DFT results

We ran HSEsol on rhombohedral GeSi6C (space group No. 160) (uniaxial strain ∥ [1-100]: +0.8%) and found that its energy relative to the unstrained cell is 0.592 meV/atom and its uniaxial stress, positive in tension is 1.351 GPa. We ran r2SCAN meta-GGA on rhombohedral ordered Cd0.8Zn0.2S0.2Te0.8 (space group No. 160) (-1% (11-20) biaxial strain) and found that its energy relative to the unstrained cell is 1.488 meV/atom and its mean in-plane stress, positive in tension is -0.750 GPa. When Ru (uniaxial strain ∥ [11-20]: -1.5%) is calculated with r2SCAN meta-GGA (remark: doubtful), the energy relative to the unstrained cell is 5.035 meV/atom. We ran DFT (PBEsol) on tetragonal InAl2P2As (space group No. 119) (uniaxial strain ∥ [110]: -2.4%) and found that its energy relative to the unstrained cell is 2.805 meV/atom and its uniaxial stress, positive in tension is -1.580 GPa. We ran r2SCAN meta-GGA on trigonal LaCuS2 (space group No. 156) ([0001]–[1-100] shear strain: +0.75%) and found that its energy relative to the unstrained cell is 0.086 meV/atom and its shear stress is 0.164 GPa. When tetragonal TaAs (space group No. 109) ([001]–[110] shear strain: +1.5%) is calculated with r²SCAN50, the energy relative to the unstrained cell is -5.877 meV/atom and the shear stress is 0.352 GPa. When hexagonal Rb2NaP (space group No. 194) (-1.5% (0001) biaxial strain) is calculated with DFT (PBEsol), the energy relative to the unstrained cell is 1.756 meV/atom and the mean in-plane stress, positive in tension is -0.533 GPa. We ran HSE06 hybrid DFT on Ti2CSi MAX phase (+1.5% (0001) biaxial strain) and found that its energy relative to the unstrained cell is 6.680 meV/atom and its mean in-plane stress, positive in tension is 5.349 GPa. When FeAlGe (space group P4/nmm) (+4.5% shear strain between [110] and [001]) is calculated with PET-OMat-S (machine-learned potential), the energy relative to the unstrained cell is 5.402 meV/atom and the shear stress is 2.677 GPa. We ran DFT (PBEsol) on zinc-blende HgTe (+0.5% (110) biaxial strain) and found that its energy relative to the unstrained cell is 0.321 meV/atom and its mean in-plane stress, positive in tension is 0.313 GPa. When tetragonal ordered Hg0.6Zn0.4Te (space group No. 119) (uniaxial [001] strain of +2.4%, laterally clamped) is calculated with DFT-LDA, the energy relative to the unstrained cell is 3.462 meV/atom and the uniaxial stress, positive in tension is 1.473 GPa. When orthorhombic Li2H4O2BrI (space group No. 25) (uniaxial strain ∥ [001]: -1%) is calculated with r²SCAN+D3(BJ), the energy relative to the unstrained cell is 0.156 meV/atom and the uniaxial stress, positive in tension is -0.358 GPa. When orthorhombic Bi2WO6 (space group No. 41) (uniaxial strain ∥ [010]: -0.75%) is calculated with r²SCAN+SOC, the energy relative to the unstrained cell is 0.191 meV/atom and the uniaxial stress, positive in tension is -0.598 GPa. When CaGe4O9 (space group C2) (+0.5% biaxial strain in the (010) plane) is calculated with r2SCAN meta-GGA, the energy relative to the unstrained cell is 0.448 meV/atom and the mean in-plane stress, positive in tension is 1.182 GPa. When hcp Fe (space group No. 194) ([0001]–[1-100] shear strain: +2.25%) is calculated with MEAM (force field), the energy relative to the unstrained cell is 0.820 meV/atom and the shear stress is 0.991 GPa. We ran Stillinger-Weber (force field) on ZnCd2Se3 (space group P3m1) (-1% uniaxial strain along [0001]) and found that its energy relative to the unstrained cell is 0.670 meV/atom and its uniaxial stress, positive in tension is -0.830 GPa. When rhombohedral ordered Sc0.25In0.5Al0.25N (space group No. 166) ((0001)-plane biaxial strain: +3.6%, cell clamped out of plane) is calculated with r2SCAN meta-GGA, the energy relative to the unstrained cell is 43.33 meV/atom and the mean in-plane stress, positive in tension is 16.18 GPa. When orthorhombic ordered Cd0.25Zn0.75S (space group No. 38) (+0.8% (001) biaxial strain) is calculated with PET-MAD-S 1.6 (machine-learned potential), the energy relative to the unstrained cell is 0.623 meV/atom and the mean in-plane stress, positive in tension is 0.591 GPa. We ran rigid-ion Morse (force field) on anatase-type ZrO2 (space group I41/amd) (-1.2% biaxial strain in the (110) plane) and found that its energy relative to the unstrained cell is 2.714 meV/atom and its mean in-plane stress, positive in tension is -2.554 GPa. We ran DFT (PBEsol) on monoclinic BeMg3Te4 (space group No. 8) (uniaxial strain ∥ [010]: -1%) and found that its energy relative to the unstrained cell is 0.417 meV/atom and its uniaxial stress, positive in tension is -0.445 GPa. When tetragonal Al2Se5 (space group No. 87) (-0.5% (001) biaxial strain) is calculated with r²SCAN+D3(BJ)-ATM, the energy relative to the unstrained cell is 0.196 meV/atom and the mean in-plane stress, positive in tension is -0.261 GPa. We ran DFT (PBEsol) on triclinic K2SnSe3 (space group No. 2) (-1.5% (001) biaxial strain) and found that its energy relative to the unstrained cell is 1.077 meV/atom and its mean in-plane stress, positive in tension is -0.352 GPa. We ran r²SCAN+SOC on wolframite InTaO4 (space group P2/c) (+1% uniaxial strain along [010], other dimensions held) and found that its energy relative to the unstrained cell is 0.987 meV/atom and its uniaxial stress, positive in tension is 2.597 GPa. When tetragonal SnSi5 (space group No. 119) (uniaxial strain ∥ [001]: +1.5%) is calculated with r2SCAN meta-GGA, the energy relative to the unstrained cell is 1.786 meV/atom and the uniaxial stress, positive in tension is 1.742 GPa. When tetragonal BaAg2SiSe4 (space group No. 121) (+0.5% (001) biaxial strain) is calculated with DFT-LDA, the energy relative to the unstrained cell is 0.355 meV/atom and the mean in-plane stress, positive in tension is 0.479 GPa. When orthorhombic B3N2P (space group No. 44) ((100)-plane biaxial strain: -1.5%, cell clamped out of plane) is calculated with r2SCAN meta-GGA, the energy relative to the unstrained cell is 9.085 meV/atom and the mean in-plane stress, positive in tension is -12.44 GPa. When monoclinic Cu2CdSnSSe3 (space group No. 8) (uniaxial strain ∥ [010]: +3%) is calculated with MACE-MPA-0 (machine-learned potential), the energy relative to the unstrained cell is 3.803 meV/atom and the uniaxial stress, positive in tension is 1.666 GPa. When trigonal Li2TiF6 (space group No. 162) ([0001]–[1-100] shear strain: +2.25%) is calculated with PET-MAD-S 1.6 (machine-learned potential), the energy relative to the unstrained cell is 0.803 meV/atom and the shear stress is 1.130 GPa. When MgGeP2O8 (space group C2/m) (+2% uniaxial strain along [001], other dimensions held) is calculated with DFT-LDA, the energy relative to the unstrained cell is 1.664 meV/atom and the uniaxial stress, positive in tension is 2.556 GPa. When Sn2GeSi (space group R3m) (-3% biaxial strain in the (0001) plane) is calculated with PET-OMAD-S (machine-learned potential), the energy relative to the unstrained cell is 18.04 meV/atom and the mean in-plane stress, positive in tension is -3.590 GPa. We ran DFT-LDA on orthorhombic Ga2TaAsO8 (space group No. 65) (-3.6% (010) biaxial strain) and found that its energy relative to the unstrained cell is 58.21 meV/atom and its mean in-plane stress, positive in tension is -27.12 GPa. We ran WC on ZnV2O6 (space group Amm2) (-1% biaxial strain in the (001) plane) and found that its energy relative to the unstrained cell is 1.397 meV/atom and its mean in-plane stress, positive in tension is -1.540 GPa.